Simulation summary

GeSiO$_{4}$ in Cm, ordering with Cm symmetry, 25% of pairs unlike / DFT-LDA (remark: doubtful: it includes the strain energy of another functional's geometry) / energy relative to the Cm order with 75% unlike pairs -2.740 meV/atom